DFT results

Ba1 Sn2 Te3 in #164 by B1WC -> theoretical VBM–CBM gap 1.19 eV
zirconium monosulfide in #129, ε = +2% along [100], all other strain components zero by DFT-LDA -> theoretical VBM–CBM gap 0.00 eV; vs observed: unstrained ZrS (NaCl type, Fm-3m): band gap 0 eV (a metal, no gap)
Be2 Mg3 Se2 Te3 in #160 by DFT-LDA -> theoretical VBM–CBM gap 1.33 eV
Ba2SBr2 in R-3m, on the lattice of Pb2SBr2 by DD-RSH-CAM -> theoretical VBM–CBM gap 4.72 eV
Sc5As4Se in Immm by DFT-LDA -> theoretical VBM–CBM gap 0.00 eV
Ir1 Nb5 in #65 by MS2 -> theoretical VBM–CBM gap 0.00 eV
cadmium cyanamide in #194 by HSE -> theoretical VBM–CBM gap 3.39 eV
Cd1 S2 Te2 Zn3 in #160 by r²SCAN -> theoretical VBM–CBM gap 0.26 eV
C<sub>18</sub>H<sub>14</sub>O<sub>2</sub>Se<sub>2</sub> in #2, fixed C<sub>18</sub>H<sub>14</sub>O<sub>2</sub>S<sub>2</sub> cell by HSE06+D3(BJ) -> theoretical VBM–CBM gap 1.14 eV
N4 Nb1 Ti1 V2 in #123 by MVS -> theoretical VBM–CBM gap 0.00 eV
Co1 In3 Pd4 in #10, (001) in-plane biaxial strain of +0.8% by HSE12 -> theoretical VBM–CBM gap 0.00 eV
Mg8 Se1 Te7 in #42, (100) in-plane biaxial strain of +0.75% by HSE -> theoretical VBM–CBM gap 3.05 eV
La2 Ru1 Sc1 Se6 in #225, at 1 GPa by HSEsol -> theoretical VBM–CBM gap 0.00 eV
Cu3 Ti2 in #139, (001) in-plane biaxial strain of -0.5% by HSE -> theoretical VBM–CBM gap 0.00 eV
Ga1 N6 Sc5 in #12, (001) in-plane biaxial strain of +2% by GW (G0W0 from PBEsol) -> theoretical VBM–CBM gap 1.46 eV
Mo1 Nb2 Re1 Se8 in #156 by HSE -> theoretical VBM–CBM gap 0.00 eV